Relaxed structures from a DFT study of these cases:
- C on Si's site with added H near the interface of SiO2 on Si(001) (model 3)
- C on Si's site near the interface of SiO2 on Si(001) (model 3)

They can include metastable forms and reference structures, such as a clean host or a free molecule. Learned potentials proposed many of the starting structures, and made any amorphous part.

A periodic cell (CH7O69Si132, charge -1), relaxed in r2SCAN:
209
Lattice="10.8886 0 0 0 10.8886 0 0.5359 0.1607 30.0152" pbc="T T T"
O 2.794 8.223 0.141
O 8.301 2.732 0.238
Si 4.394 4.124 0.631
Si 1.641 7.126 0.598
Si 3.919 9.342 0.619
Si 1.279 1.325 0.715
Si 7.237 1.584 0.774
Si 9.41 3.806 0.83
Si 7.44 7.415 0.773
Si 9.138 9.131 0.751
Si 2.806 5.437 1.841
Si 5.561 8.245 1.948
Si 2.82 0.068 1.968
Si 8.304 5.552 1.975
Si 0.083 8.234 1.976
Si 5.667 2.8 2.064
Si 8.291 10.877 2.104
Si 10.911 2.648 2.174
Si 4.211 1.424 3.337
Si 1.469 4.121 3.323
Si 4.2 6.8 3.266
Si 6.96 4.206 3.416
Si 9.694 6.825 3.386
Si 1.442 9.607 3.354
Si 6.824 9.605 3.416
Si 9.611 1.307 3.532
Si 2.835 8.194 4.649
Si 2.838 2.78 4.702
Si 0.144 5.47 4.745
Si 5.531 5.518 4.743
Si 8.261 8.208 4.703
Si 5.518 0.085 4.776
Si 8.274 2.782 4.775
Si 0.13 10.888 4.831
Si 1.488 1.422 6.11
Si 6.894 1.441 6.129
Si 4.175 4.145 6.098
Si 9.66 4.121 6.119
Si 1.493 6.858 6.078
Si 6.903 6.88 6.105
Si 9.609 9.538 6.128
Si 4.156 9.569 6.076
Si 8.272 5.494 7.445
Si 2.824 0.045 7.465
Si 8.268 0.061 7.472
Si 5.538 2.803 7.471
Si 11.01 2.762 7.487
Si 2.817 5.504 7.477
Si 10.996 8.186 7.459
Si 5.541 8.259 7.467
Si 4.178 1.436 8.81
Si 6.921 4.146 8.832
Si 9.632 6.836 8.821
Si 4.187 6.882 8.824
Si 1.451 9.571 8.82
Si 9.643 1.399 8.854
Si 1.45 4.136 8.858
Si 6.886 9.638 8.855
Si 8.268 8.226 10.143
Si 5.539 0.163 10.221
Si 2.84 2.779 10.197
Si 8.278 2.776 10.202
Si 5.561 5.527 10.168
Si 10.938 5.461 10.223
Si 2.814 8.234 10.196
Si 11.005 10.916 10.216
Si 4.213 4.168 11.535
Si 1.442 6.823 11.527
Si 6.922 6.889 11.528
Si 9.598 9.553 11.542
Si 4.165 9.669 11.523
Si 1.492 1.409 11.56
Si 6.873 1.546 11.639
Si 9.566 4.125 11.643
Si 5.552 8.306 12.805
Si 11.003 2.73 12.911
Si 2.845 5.499 12.887
Si 10.905 8.096 12.873
Si 8.209 10.928 12.861
Si 2.873 0.111 12.98
Si 8.065 5.433 12.99
Si 5.654 3.105 13.05
C 6.682 4.518 13.994
Si 4.234 6.957 14.149
Si 9.608 1.32 14.182
Si 1.439 9.446 14.151
Si 1.561 4.048 14.253
Si 9.601 6.708 14.348
Si 6.903 9.55 14.271
Si 4.34 1.506 14.37
H 7.301 3.869 14.685
Si 5.781 5.661 15.291
Si 10.902 10.739 15.417
Si 2.826 8.209 15.535
Si 11.113 5.356 15.649
Si 8.277 8.175 15.644
Si 8.513 2.604 15.743
Si 3.088 2.932 15.745
Si 5.671 10.964 15.713
O 1.105 0.862 16.114
Si 4.333 4.591 16.691
Si 10.249 3.586 16.925
Si 1.877 6.527 16.879
Si 4.064 9.656 16.863
Si 9.457 9.683 16.944
Si 7.425 1.07 17.047
Si 6.895 6.983 17.122
Si 0.953 1.967 17.292
O 2.499 2.494 17.265
O 3.19 5.625 17.302
O 8.356 10.71 17.61
H 3.179 10.538 17.677
O 5.205 3.991 17.931
O 10.162 8.898 18.204
H 9.904 3.976 18.306
O 1.189 7.048 18.273
Si 5.398 8.434 18.301
O 6.826 1.882 18.354
O 0.46 1.129 18.598
Si 6.376 3.359 18.833
O 7.646 4.373 18.934
O 9.592 6.388 18.927
Si 10.711 7.569 18.951
Si 8.014 5.962 19.065
O 6.051 9.682 19.195
O 4.741 7.449 19.463
Si 10.958 1.128 20.153
O 5.741 3.2 20.304
O 9.355 1.029 20.454
O 11.093 8.012 20.468
O 4.758 0.756 20.644
Si 5.684 10.32 20.641
O 7.71 6.315 20.653
O 0.621 2.499 20.783
O 0.736 10.671 20.785
O 3.22 2.818 21.033
Si 4.54 7.621 21.063
Si 4.73 2.292 21.161
O 1.602 4.869 21.423
O 3.026 7.189 21.448
Si 10.969 9.325 21.402
O 7.062 10.754 21.352
O 4.869 9.166 21.456
Si 8.62 0.124 21.59
Si 1.774 3.248 21.614
O 9.384 9.587 21.651
O 5.513 6.665 21.927
Si 7.009 6.093 22.099
Si 2.35 5.999 22.305
O 6.984 4.534 22.573
O 5.267 2.455 22.69
O 0.814 9.073 22.815
O 8.779 0.868 23.014
O 1.551 2.776 23.142
O 3.517 5.193 23.093
O 7.701 6.93 23.316
O 1.386 6.607 23.449
Si 6.232 3.454 23.527
H 2.012 3.226 23.857
Si 0.675 7.96 23.969
O 10.026 7.624 24.234
O 7.267 2.538 24.366
Si 8.133 1.175 24.451
O 5.361 4.274 24.627
Si 3.969 5.081 24.628
Si 8.56 7.169 24.663
O 7.21 10.798 24.919
O 2.776 4.223 25.329
O 4.129 6.542 25.293
O 1.317 8.507 25.333
O 9.364 1.425 25.475
O 8.655 5.775 25.505
O 7.966 8.348 25.623
O 5.453 8.828 25.716
H 2.796 10.514 25.794
Si 6.905 9.545 25.908
O 0.777 2.708 26.159
Si 4.576 7.638 26.4
Si 2.135 9.369 26.427
Si 10.174 2.224 26.613
Si 2.058 3.575 26.622
O 9.351 3.584 26.964
Si 8.966 5.165 26.972
O 3.265 8.35 27.035
O 3.139 2.61 27.334
O 5.313 4.149 27.413
O 6.947 10.166 27.417
O 5.439 6.827 27.519
O 1.658 4.777 27.619
O 10.204 6.012 27.627
O 1.12 9.931 27.563
O 5.398 1.441 27.724
O 10.369 1.171 27.837
O 7.63 5.342 27.862
Si 4.592 2.813 28.008
Si 6.042 5.438 28.103
Si 6.166 0.221 28.482
Si 0.574 5.538 28.544
Si 11.044 10.766 28.563
O 9.929 9.76 29.186
O 1.351 6.752 29.281
O 5.095 10.192 29.284
H 7.689 7.339 29.353
O 7.213 0.923 29.488
O 4.438 3.108 29.595
O 10.872 4.481 29.603
O 5.757 5.366 29.703
H 2.339 2.449 29.757
O 0.98 0.373 29.857

A periodic cell (CH7O69Si132, charge -1), relaxed in r2SCAN:
209
Lattice="10.8886 0 0 0 10.8886 0 0.5359 0.1607 30.0152" pbc="T T T"
O 2.819 8.192 0.157
O 8.324 2.704 0.251
Si 4.422 4.105 0.642
Si 1.669 7.097 0.62
Si 3.938 9.314 0.64
Si 1.3 1.288 0.726
Si 7.256 1.561 0.788
Si 9.437 3.772 0.846
Si 7.467 7.379 0.786
Si 9.158 9.103 0.762
Si 2.834 5.407 1.857
Si 2.837 0.033 1.988
Si 8.332 5.517 1.991
Si 0.105 8.205 1.988
Si 5.586 8.211 1.957
Si 5.689 2.772 2.077
Si 8.31 10.846 2.113
Si 0.047 2.611 2.187
Si 4.235 1.389 3.348
Si 1.497 4.085 3.332
Si 4.23 6.764 3.281
Si 6.992 4.163 3.431
Si 9.724 6.791 3.398
Si 1.466 9.568 3.373
Si 6.849 9.568 3.426
Si 9.636 1.267 3.541
Si 2.864 2.744 4.712
Si 2.863 8.154 4.664
Si 8.285 8.17 4.711
Si 5.542 0.045 4.785
Si 8.306 2.736 4.795
Si 0.175 5.432 4.756
Si 5.56 5.473 4.751
Si 0.151 10.85 4.842
Si 1.512 1.385 6.114
Si 6.921 1.391 6.144
Si 4.204 4.102 6.11
Si 9.701 4.078 6.133
Si 1.526 6.814 6.094
Si 6.935 6.83 6.107
Si 4.187 9.525 6.089
Si 9.633 9.497 6.136
Si 8.303 5.444 7.45
Si 0.168 2.726 7.509
Si 5.567 2.756 7.48
Si 2.853 5.461 7.497
Si 11.021 8.143 7.461
Si 5.567 8.194 7.468
Si 2.849 10.898 7.463
Si 8.29 10.892 7.491
Si 4.203 1.39 8.814
Si 9.661 1.37 8.849
Si 6.944 4.107 8.838
Si 9.669 6.779 8.822
Si 1.476 9.534 8.809
Si 1.518 4.083 8.895
Si 4.228 6.826 8.852
Si 6.916 9.543 8.862
Si 5.555 0.073 10.185
Si 8.286 2.733 10.205
Si 10.981 5.419 10.226
Si 5.59 5.457 10.211
Si 8.291 8.122 10.169
Si 2.837 8.2 10.186
Si 11.025 10.886 10.189
Si 2.943 2.758 10.253
Si 1.523 1.376 11.518
Si 1.495 6.785 11.524
Si 9.63 9.497 11.499
Si 4.184 9.614 11.53
Si 6.869 1.447 11.582
Si 9.59 4.092 11.636
Si 6.96 6.776 11.599
Si 4.371 4.073 11.673
Si 10.943 8.084 12.835
Si 5.577 8.241 12.805
Si 8.226 10.857 12.791
Si 11.049 2.713 12.859
Si 2.929 5.471 12.862
Si 2.865 0.087 12.953
Si 8.136 5.333 13.123
Si 5.868 2.867 13.281
Si 9.565 1.355 14.071
Si 1.445 9.452 14.111
H 6.924 1.914 14.195
Si 1.554 4.097 14.182
Si 4.333 6.859 14.183
Si 6.873 9.556 14.244
C 6.976 4.277 14.308
Si 9.624 6.776 14.332
Si 4.206 1.473 14.417
Si 8.048 2.795 15.228
Si 5.902 5.532 15.415
Si 10.881 10.769 15.357
Si 2.847 8.169 15.48
Si 11.095 5.397 15.571
Si 8.234 8.204 15.631
Si 5.55 10.91 15.691
Si 2.959 2.999 15.757
O 1.037 0.88 16.134
Si 9.888 3.668 16.576
Si 4.279 4.596 16.755
Si 1.83 6.558 16.831
Si 7.255 1.215 16.852
Si 4.002 9.603 16.892
Si 9.392 9.78 16.858
Si 0.65 2.082 17.16
O 2.137 2.758 17.216
Si 6.89 7.019 17.154
O 8.39 0.116 17.346
O 3.152 5.685 17.3
H 3.087 10.505 17.65
H 9.598 4.075 17.97
O 5.06 4.029 18.073
O 6.797 2.011 18.212
O 1.103 7.189 18.158
O 10.009 9.013 18.187
Si 5.382 8.45 18.332
O 11.059 1.342 18.523
Si 6.325 3.414 18.856
O 9.565 6.455 18.92
Si 10.638 7.681 18.885
O 7.569 4.453 18.959
Si 7.99 6.03 19.091
O 6.029 9.722 19.207
O 4.787 7.446 19.507
Si 10.848 1.258 20.107
O 5.794 3.131 20.344
O 11.074 8.118 20.387
O 9.269 1.17 20.512
O 4.686 0.759 20.675
O 0.611 2.585 20.73
O 7.717 6.357 20.69
Si 5.652 10.35 20.66
O 0.655 10.778 20.659
O 3.221 2.887 21.014
Si 4.56 7.632 21.101
Si 4.706 2.3 21.183
Si 10.93 9.428 21.318
O 1.585 4.927 21.411
O 7.013 10.83 21.371
O 3.036 7.222 21.452
O 4.88 9.178 21.486
Si 8.572 0.197 21.611
Si 1.763 3.306 21.583
O 9.345 9.665 21.583
O 5.519 6.68 21.985
Si 7.02 6.107 22.135
Si 2.324 6.051 22.305
O 6.981 4.541 22.59
O 5.223 2.478 22.717
O 0.784 9.173 22.727
O 8.751 0.867 23.066
O 1.527 2.809 23.102
O 3.464 5.232 23.115
O 7.738 6.934 23.338
O 1.339 6.702 23.405
Si 6.208 3.471 23.542
H 1.998 3.231 23.828
Si 0.671 8.084 23.91
O 10.028 7.772 24.249
O 7.228 2.545 24.39
Si 8.094 1.183 24.494
O 5.342 4.314 24.626
Si 3.936 5.095 24.641
Si 8.596 7.213 24.679
O 7.17 10.804 24.952
O 1.383 8.652 25.229
O 2.763 4.199 25.328
O 4.083 6.547 25.322
O 9.321 1.436 25.521
O 8.758 5.816 25.505
O 7.944 8.349 25.649
O 5.429 8.823 25.748
Si 6.881 9.541 25.935
H 2.862 10.593 25.89
O 0.769 2.681 26.171
Si 4.54 7.639 26.428
Si 2.147 9.428 26.422
Si 10.161 2.229 26.643
Si 2.049 3.557 26.627
O 9.365 3.609 26.981
Si 8.986 5.191 26.982
O 3.223 8.36 27.043
O 3.135 2.604 27.348
O 5.31 4.138 27.417
O 6.943 10.152 27.444
O 5.391 6.82 27.548
O 1.079 9.942 27.53
O 1.643 4.769 27.606
O 5.395 1.429 27.736
O 10.2 6.024 27.692
O 7.613 5.372 27.809
O 10.35 1.181 27.872
Si 4.591 2.803 28.018
Si 6.032 5.434 28.102
Si 6.164 0.213 28.504
Si 0.586 5.52 28.57
Si 11.035 10.763 28.569
O 9.935 9.746 29.199
O 1.382 6.719 29.304
O 5.097 10.184 29.308
H 7.72 7.298 29.367
O 7.218 0.915 29.499
O 4.45 3.096 29.605
O 10.905 4.443 29.62
O 5.789 5.339 29.708
H 2.372 2.413 29.777
O 1.002 0.347 29.852

A periodic cell (CH7O69Si132, charge -1), relaxed in r2SCAN:
209
Lattice="10.8886 0 0 0 10.8886 0 0.5359 0.1607 30.0152" pbc="T T T"
O 2.816 8.191 0.157
O 8.321 2.704 0.252
Si 4.415 4.103 0.64
Si 1.665 7.096 0.619
Si 3.935 9.313 0.641
Si 1.298 1.286 0.725
Si 7.253 1.56 0.788
Si 9.435 3.772 0.846
Si 7.462 7.378 0.786
Si 9.153 9.102 0.762
Si 2.83 5.407 1.856
Si 2.835 0.033 1.988
Si 8.328 5.516 1.991
Si 0.101 8.205 1.988
Si 5.583 8.21 1.958
Si 5.684 2.772 2.075
Si 8.307 10.845 2.113
Si 0.045 2.61 2.186
Si 4.233 1.389 3.348
Si 1.494 4.084 3.331
Si 4.225 6.763 3.28
Si 6.985 4.164 3.43
Si 9.719 6.792 3.399
Si 1.461 9.569 3.372
Si 6.846 9.567 3.427
Si 9.633 1.268 3.541
Si 2.861 2.744 4.712
Si 2.858 8.153 4.661
Si 8.282 8.17 4.715
Si 5.54 0.045 4.785
Si 8.297 2.734 4.791
Si 0.17 5.431 4.753
Si 5.556 5.476 4.752
Si 0.149 10.851 4.844
Si 1.511 1.386 6.116
Si 6.92 1.387 6.147
Si 4.204 4.101 6.11
Si 9.689 4.079 6.124
Si 1.52 6.815 6.091
Si 6.928 6.834 6.113
Si 4.183 9.524 6.085
Si 9.629 9.499 6.139
Si 8.297 5.443 7.449
Si 0.147 2.722 7.497
Si 5.567 2.754 7.483
Si 2.85 5.463 7.489
Si 11.017 8.146 7.462
Si 5.566 8.209 7.476
Si 2.851 10.895 7.462
Si 8.287 10.889 7.502
Si 4.216 1.372 8.815
Si 6.955 4.093 8.841
Si 4.219 6.837 8.843
Si 9.657 6.787 8.819
Si 1.474 9.536 8.81
Si 9.65 1.375 8.859
Si 1.491 4.089 8.864
Si 6.905 9.558 8.889
Si 5.584 0.116 10.239
Si 2.899 2.735 10.195
Si 8.274 2.715 10.238
Si 10.978 5.43 10.21
Si 5.594 5.464 10.181
Si 8.28 8.117 10.184
Si 2.836 8.206 10.19
Si 11.019 10.882 10.191
Si 1.525 1.366 11.523
Si 1.477 6.795 11.52
Si 9.621 9.501 11.507
Si 4.2 9.613 11.527
Si 4.277 4.106 11.558
Si 9.612 4.09 11.618
Si 6.955 6.749 11.615
Si 6.834 1.531 11.698
Si 10.929 8.081 12.835
Si 5.58 8.231 12.812
Si 8.211 10.875 12.784
Si 11.067 2.727 12.859
Si 2.909 5.484 12.857
Si 2.88 0.076 12.951
Si 8.165 5.285 13.124
Si 5.559 3.169 13.343
Si 9.551 1.384 14.048
Si 1.434 9.457 14.103
Si 1.59 4.082 14.205
H 4.621 4.179 14.195
Si 4.332 6.843 14.178
Si 6.897 9.539 14.236
C 7.051 4.175 14.32
Si 9.618 6.768 14.34
Si 4.223 1.467 14.421
Si 8.189 2.881 15.303
Si 10.861 10.786 15.34
Si 5.867 5.446 15.399
Si 2.853 8.185 15.473
Si 11.121 5.408 15.567
Si 8.233 8.194 15.65
Si 5.574 10.901 15.656
Si 3.005 2.99 15.806
O 1.04 0.881 16.111
Si 9.983 3.675 16.638
Si 7.238 1.254 16.8
Si 4.268 4.615 16.825
Si 1.832 6.59 16.84
Si 4.023 9.612 16.883
Si 9.377 9.803 16.852
Si 6.886 6.983 17.146
Si 0.695 2.043 17.187
O 8.387 0.17 17.297
O 2.177 2.707 17.262
O 3.134 5.71 17.339
H 3.122 10.528 17.639
H 9.603 4.066 18.009
O 6.75 2.058 18.142
O 1.084 7.243 18.142
O 5.049 4.118 18.172
O 9.983 9.056 18.201
Si 5.397 8.438 18.322
O 11.077 1.277 18.523
Si 6.331 3.438 18.871
O 9.566 6.478 18.918
Si 10.622 7.718 18.885
O 7.594 4.453 18.976
Si 7.992 6.042 19.098
O 6.039 9.713 19.202
O 4.776 7.45 19.498
Si 10.871 1.245 20.112
O 5.848 3.083 20.359
O 11.068 8.136 20.389
O 9.292 1.171 20.516
O 4.69 0.739 20.686
O 0.645 2.588 20.687
O 7.73 6.358 20.703
Si 5.667 10.337 20.657
O 0.679 10.782 20.698
O 3.255 2.891 21.003
Si 4.563 7.624 21.094
Si 4.729 2.282 21.189
Si 10.941 9.431 21.342
O 1.605 4.925 21.389
O 7.03 10.831 21.355
O 3.037 7.229 21.457
O 4.908 9.163 21.49
Si 8.582 0.207 21.616
Si 1.789 3.305 21.558
O 9.359 9.677 21.613
O 5.513 6.653 21.966
Si 7.018 6.099 22.138
Si 2.328 6.048 22.298
O 6.986 4.533 22.597
O 5.231 2.466 22.728
O 0.797 9.159 22.745
O 8.74 0.893 23.064
O 1.538 2.799 23.073
O 3.466 5.229 23.111
O 7.713 6.934 23.35
O 1.331 6.68 23.398
Si 6.209 3.467 23.552
H 2.003 3.214 23.806
Si 0.666 8.057 23.916
O 10.018 7.753 24.233
O 7.223 2.549 24.415
Si 8.091 1.186 24.502
O 5.337 4.314 24.628
Si 3.931 5.095 24.64
Si 8.586 7.207 24.682
O 7.173 10.799 24.949
O 2.756 4.199 25.322
O 4.076 6.547 25.321
O 1.365 8.606 25.251
O 9.321 1.427 25.525
O 8.749 5.81 25.507
O 7.949 8.348 25.654
O 5.433 8.819 25.743
Si 6.883 9.539 25.936
H 2.836 10.573 25.858
O 0.767 2.678 26.167
Si 4.541 7.638 26.426
Si 2.137 9.413 26.42
Si 10.161 2.225 26.645
Si 2.046 3.555 26.623
O 9.363 3.604 26.983
Si 8.983 5.186 26.984
O 3.229 8.363 27.045
O 3.134 2.603 27.341
O 5.309 4.135 27.415
O 6.94 10.153 27.443
O 5.393 6.816 27.544
O 1.079 9.938 27.531
O 1.641 4.765 27.605
O 5.391 1.426 27.737
O 10.199 6.021 27.689
O 7.612 5.366 27.815
O 10.354 1.179 27.875
Si 4.588 2.801 28.016
Si 6.031 5.431 28.102
Si 6.161 0.212 28.504
Si 0.584 5.518 28.568
Si 11.035 10.759 28.571
O 9.932 9.744 29.198
O 1.381 6.718 29.301
O 5.096 10.181 29.308
H 7.716 7.297 29.366
O 7.216 0.915 29.499
O 4.443 3.095 29.602
O 10.902 4.443 29.62
O 5.782 5.338 29.706
H 2.367 2.41 29.772
O 1.002 0.341 29.854

A periodic cell (CH7O69Si132, charge -1), relaxed in r2SCAN:
209
Lattice="10.8886 0 0 0 10.8886 0 0.5359 0.1607 30.0152" pbc="T T T"
O 8.347 2.671 0.244
O 2.837 8.158 0.151
Si 4.421 4.097 0.642
Si 1.681 7.071 0.616
Si 3.952 9.283 0.633
Si 1.31 1.248 0.725
Si 9.159 9.072 0.742
Si 7.266 1.539 0.776
Si 9.463 3.738 0.833
Si 7.478 7.34 0.77
Si 2.84 5.382 1.862
Si 5.601 8.171 1.943
Si 8.351 5.478 1.971
Si 0.111 8.175 1.971
Si 2.85 10.881 1.981
Si 5.699 2.745 2.057
Si 8.315 10.81 2.096
Si 0.07 2.58 2.181
Si 4.257 1.347 3.329
Si 1.518 4.043 3.329
Si 4.25 6.724 3.273
Si 7.018 4.115 3.411
Si 9.743 6.746 3.378
Si 1.481 9.521 3.359
Si 6.867 9.521 3.412
Si 9.658 1.218 3.519
Si 2.886 2.692 4.697
Si 0.189 5.385 4.742
Si 5.586 5.418 4.728
Si 2.877 8.105 4.651
Si 8.304 8.116 4.693
Si 8.326 2.679 4.774
Si 0.168 10.798 4.825
Si 5.559 10.883 4.767
Si 1.538 1.323 6.093
Si 6.949 1.325 6.124
Si 4.239 4.043 6.087
Si 9.723 4.015 6.11
Si 1.545 6.758 6.079
Si 6.961 6.764 6.087
Si 9.658 9.434 6.116
Si 4.206 9.47 6.07
Si 8.332 5.377 7.43
Si 0.152 8.084 7.45
Si 5.584 8.121 7.436
Si 2.868 10.833 7.448
Si 0.192 2.66 7.481
Si 5.597 2.689 7.457
Si 2.886 5.4 7.462
Si 8.311 10.814 7.47
Si 4.24 1.313 8.789
Si 9.694 1.288 8.815
Si 1.561 4.016 8.847
Si 6.975 4.034 8.813
Si 9.699 6.704 8.807
Si 4.236 6.771 8.832
Si 6.942 9.439 8.831
Si 1.501 9.466 8.803
Si 5.568 10.836 10.14
Si 2.959 2.675 10.213
Si 8.334 2.653 10.164
Si 5.613 5.4 10.165
Si 11.061 5.359 10.182
Si 8.297 8.012 10.164
Si 2.854 8.134 10.195
Si 11.045 10.809 10.18
Si 1.57 1.291 11.502
Si 6.928 1.288 11.484
Si 9.697 4.007 11.544
Si 1.536 6.706 11.55
Si 9.658 9.382 11.465
Si 4.215 9.526 11.545
Si 4.36 4.036 11.602
Si 6.963 6.66 11.612
Si 11.116 2.647 12.831
Si 5.579 8.134 12.839
Si 8.249 10.729 12.751
Si 2.985 5.423 12.927
Si 10.93 7.981 12.852
Si 5.835 2.747 12.977
Si 8.211 5.133 12.998
Si 2.895 10.906 12.964
C 7.221 3.729 13.933
Si 9.642 1.214 13.966
Si 1.406 9.399 14.124
Si 1.572 4.053 14.208
Si 6.878 9.491 14.235
Si 9.535 6.674 14.328
Si 4.287 6.885 14.31
Si 4.27 1.487 14.37
H 6.637 4.361 14.658
Si 8.286 2.657 15.138
Si 10.883 10.723 15.367
Si 2.783 8.175 15.53
Si 11.069 5.384 15.556
Si 5.552 10.887 15.637
Si 8.225 8.186 15.66
Si 3.065 3.067 15.779
Si 5.75 5.898 15.823
O 1.049 0.87 16.081
Si 9.951 3.608 16.559
Si 7.226 1.25 16.741
Si 1.713 6.585 16.895
Si 3.964 9.657 16.884
Si 9.348 9.816 16.865
Si 4.17 4.776 16.958
Si 0.733 2.047 17.15
O 2.236 2.677 17.203
O 8.349 0.172 17.304
Si 6.846 7.29 17.346
O 2.848 5.6 17.538
H 3.061 10.644 17.541
H 9.404 3.971 17.882
O 6.742 2.174 18.003
O 0.967 7.336 18.136
O 4.898 4.096 18.267
O 9.86 9.093 18.26
Si 5.361 8.68 18.442
O 11.109 1.315 18.509
Si 6.266 3.472 18.841
O 9.511 6.486 18.935
Si 10.524 7.76 18.922
O 7.48 4.551 18.95
Si 7.923 6.115 19.137
O 5.894 9.983 19.317
O 4.758 7.636 19.586
Si 10.873 1.31 20.097
O 5.891 3.003 20.338
O 10.978 8.18 20.424
O 9.291 1.269 20.515
O 0.667 2.654 20.652
O 7.719 6.41 20.749
O 0.642 10.831 20.696
Si 5.599 10.48 20.825
O 4.548 0.811 20.92
O 3.272 3.076 20.964
Si 4.7 2.392 21.23
Si 4.569 7.725 21.188
O 6.99 0.127 21.437
O 1.569 5.025 21.401
Si 10.879 9.497 21.351
Si 1.787 3.404 21.527
O 3.038 7.326 21.529
Si 8.564 0.334 21.632
O 9.3 9.78 21.619
O 4.956 9.235 21.655
O 5.506 6.7 22.017
Si 7.017 6.158 22.183
Si 2.311 6.124 22.325
O 7.012 4.592 22.636
O 5.176 2.63 22.766
O 0.74 9.226 22.752
O 1.555 2.854 23.03
O 8.765 1.008 23.085
O 3.438 5.282 23.13
O 1.311 6.749 23.425
O 7.724 6.995 23.384
Si 6.206 3.557 23.596
H 2.032 3.251 23.766
Si 0.658 8.134 23.933
O 10.023 7.822 24.3
Si 8.07 1.232 24.514
O 7.18 2.586 24.451
O 5.358 4.439 24.664
Si 3.911 5.143 24.654
Si 8.595 7.25 24.718
O 7.165 10.817 24.919
O 1.402 8.7 25.236
O 2.769 4.185 25.313
O 3.998 6.592 25.352
O 8.765 5.843 25.526
O 9.277 1.447 25.57
O 7.941 8.376 25.692
O 5.423 8.834 25.732
Si 6.868 9.567 25.921
H 2.863 10.651 25.906
O 0.751 2.675 26.156
Si 4.521 7.672 26.437
Si 2.155 9.48 26.431
Si 2.03 3.557 26.604
Si 10.149 2.241 26.665
O 9.37 3.63 27.002
Si 8.974 5.207 27.001
O 3.233 8.426 27.071
O 3.103 2.612 27.354
O 5.276 4.144 27.42
O 6.924 10.187 27.422
O 5.373 6.831 27.544
O 1.076 9.977 27.534
O 1.611 4.787 27.556
O 5.361 1.434 27.747
O 10.17 6.039 27.743
O 7.585 5.368 27.803
O 10.35 1.203 27.902
Si 4.56 2.81 28.022
Si 6.006 5.441 28.096
Si 6.147 0.221 28.499
Si 0.582 5.511 28.566
Si 11.019 10.767 28.58
O 9.919 9.729 29.18
O 1.398 6.694 29.3
O 5.103 10.169 29.307
H 7.728 7.262 29.352
O 7.215 0.915 29.483
O 4.425 3.099 29.61
O 10.938 4.406 29.61
H 2.38 2.342 29.747
O 5.771 5.342 29.705
O 0.967 0.312 29.888
